DFT results

Calculations on Ti₆ZnC (R3̄, No. 148) with DFT-r2SCAN yield a DOS(EF) of 0.86 per eV per atom.
With DFT-r2SCAN, we obtain for Ca₂MgIr₄Sn₃ (P4̄m2, No. 115) a resistivity × MFP, worst axis of 23.5 ×10⁻¹⁶ Ω m².
With DFT-r2SCAN, we obtain for Ca₃LaZn₄ (P4/mmm, No. 123) a bare Drude plasma energy of 3.92 eV, a minimum unscreened plasma energy over polarizations of 3.53 eV, a first (lowest) plasmon energy of 9.60 eV, a plasmonic figure of merit −ε′/ε″ at 633 nm of 0.34, a solar absorptivity of the opaque material of 34 % and a luminous transmittance T_lum for a 10 nm thin film of 31 %.
With DFT-r2SCAN, we obtain for Ag₂BeSnS₄ (I4̄, No. 82) a bulk modulus K of 66 GPa.